First-principles data

Crystal; Symmetry; Theory; Result
Na4CuPoO6; C2/c; r²SCAN+U; "Cu-site μ_spin magnitude (incl. SOC) 0.66 Bohr magnetons; total spin magnetization with SOC 1.00 μB per formula unit"
Sr(SH)I; P63mc; HSE06; "theoretical lowest direct bandgap 4.90 eV; theoretical energy gap including spin-orbit interaction 4.66 eV; theoretical direct gap Eg,dir with spin-orbit coupling included 4.78 eV"